Simulation summary

According to r²SCAN, the (11-20) surface of wurtzite InAs (space group P63mc) (12.9 Å film) has an ionisation energy of 5.21 eV. As measured, InAs (F-43m) has an ionisation energy of 5.42 eV.
At the GGA-PBE level, the wurtzite-derived zinc silicon nitride(100) surface (10.5 Å thick) shows an ionisation energy of 5.63 eV.
According to GGA-PBE, the tetragonal Cd2ZnTe3(100) surface (space group I-4m2) (6.9 Å thick) has an ionisation energy of 5.23 eV.
At the GGA-PBEsol level, the orthorhombic GeSi3(001) surface (space group Cmcm) (3.9 Å film with H-terminated surfaces) shows an ionisation energy of 5.07 eV.
According to GGA-PBEsol, a 2D sheet of AlB2N3 has an ionisation energy of 5.51 eV.
According to PBE+D3(BJ), a 2D sheet of orthorhombic TiSnF8 (space group Cmmm) (N = 2 layers) has an ionisation energy of 10.55 eV.
At the LDA level, the orthorhombic B3N2P(100) surface (space group Imm2) (8.3 Å thick) shows an ionisation energy of 6.16 eV.
At the WC level, the rhombohedral AuCu3O2(0001) surface (space group R-3m) (11.6 Å thick) shows an ionisation energy of 5.25 eV.
At the revPBE+D3(BJ) level, the (001) surface of rock-salt CsBr (space group Fm-3m) (14.4 Å film) shows an ionisation energy of 5.54 eV. In experiments on CsBr (Pm-3m), the ionisation energy is 7.29 eV (photoelectric threshold).
At the r2SCAN+D3(BJ) level, a 2D sheet of trigonal InGaSSe (space group P3m1) (1-layer) (remark: doubtful) shows an ionisation energy of 6.06 eV.
According to r2SCAN+rVV10, a (11-20) film of GeTe (about 8 Å thick) has an ionisation energy of 4.94 eV.
According to GGA-PBEsol, the (010) surface of ZnGeN2 (space group P21/c) (6.4 Å film) has an ionisation energy of 5.87 eV.
At the PBEsol+D3(BJ) level, the (110) surface of zinc-blende AlP (space group F-43m) (9.7 Å film) shows an ionisation energy of 5.93 eV.
At the MS2 level, the magnesium oxide(110) surface (9.0 Å thick) shows an ionisation energy of 4.77 eV. Experiment gives MgO (Fm-3m) an ionisation energy of 6.7 eV (MIES).
At the HSE06@PBE level, the rhombohedral CdZnSeTe(11-20) surface (space group R3m) (8.8 Å thick) shows an ionisation energy of 6.01 eV.
At the HSE06@PBE level, the beta-gallium oxide(100) surface (space group C2/m) (6.0 Å thick) shows an ionisation energy of 8.39 eV.